Simulation summary

B trapped at a vacancy in Nb [Im-3m] (vacancies in equilibrium, under 1 bar each of B2H6 and H2, if no compound forms) was studied in r²SCAN (remark: not checked against measurements; beyond the dilute limit, so only a formal value), where its base-10 logarithm of the solid solubility of boron at 800 °C in atoms per matrix atom equals 1.6.